Calculated properties

Formula, Case, Theory, Remark, Conduction-band offset from the electrode Fermi level (P toward the interface) [eV]
a shorted capacitor of polar (Pca21) Hf0.5Zr0.5O2 (001) between Mo(110) electrodes, "8 cation planes thick, ordered alloy, at +2% biaxial strain, bcc Mo strained to fit the film, abrupt single-domain model, polarization counted from cubic fluorite", LDA on r2SCAN+rVV10 geometries, the same calculation in HSE06 missed its lab check, 1.32